First-principles data

At the WC level, Zn substituting for Hg in Cu2HgSnTe4 in I-42m (1 in 4) (remark: doubtful: it includes the strain energy of another functional's geometry) shows a substitution energy of -0.11 eV.